* pristine am-InGaZnO₄ surface, surface Zn atom (bonded to 3 O, and to N of the adsorbate; 1.5 Å below the adsorbate-free surface's top heavy atom) beside intact adsorbed Zr(NMe2)4, coverage = 0.86/nm2: HSE06 ΔSCF on r2SCAN+rVV10 geometries (remark: its lab check passed, but had no case like this; one small patch, and a learned potential made the glass; partly dissociated, with a bond stretched by over 18%) Zn 2p3/2 core-level shift with respect to the substrate line 0.30 eV